First-principles data

HSE06 predicts that the (11-20) surface of Ir3Ni (space group P-6m2) (4.0 Å film) (remark: doubtful: it includes the strain energy of another functional's geometry) has a surface energy per unit area of 2.85 J m⁻².
PET-OMat-S (machine-learned potential) predicts that the (11-20) facet of AuGa (space group P63/mmc) (3.8 Å film) has a surface energy per unit area of 0.63 J m⁻².